formula	method	remark	result
Pt3Hf on amorphous HfSiO4	r2SCAN	a learned potential made the glass; this method failed a lab check: effective work function on HfO₂	Φ$_m$,eff 4.96 eV
CuSi/a-ZrO$_2$	r2SCAN	a learned potential made the glass; this method failed a lab check: effective work function on HfO₂	Φ$_m$,eff 4.06 eV
MoRu on amorphous SiO2	r2SCAN	a learned potential made the glass	Φ$_m$,eff 4.10 eV; vacuum WF of the gate electrode with the dielectric removed 4.23 eV; unrelaxed W$_{ad}$ 1.44 J/m^2
Rh on amorphous SiO2	r2SCAN	a learned potential made the glass	Φ$_m$,eff 4.85 eV; vacuum WF of the gate electrode with the dielectric removed 4.78 eV; unrelaxed W$_{ad}$ 0.756 J/m^2
W$_3$Y/a-ZrO$_2$	r2SCAN	a learned potential made the glass; this method failed a lab check: effective work function on HfO₂	Φ$_m$,eff 3.61 eV
CrHf on amorphous ZrO2	r2SCAN	a learned potential made the glass; this method failed a lab check: effective work function on HfO₂	Φ$_m$,eff 3.74 eV
Ti$_3$Si/a-Al$_2$O$_3$	r2SCAN	a learned potential made the glass; this method failed a lab check: effective work function on HfO₂	Φ$_m$,eff 3.65 eV
Hf$_3$Fe/a-Al$_2$O$_3$	r2SCAN	a learned potential made the glass; this method failed a lab check: effective work function on HfO₂	Φ$_m$,eff 3.64 eV